formula & space group & method & V/N [Å³ per atom] \\
\hline
MgCdHg$_{2}$S$_{4}$ & No. 6 & r2SCAN & 25.0 \\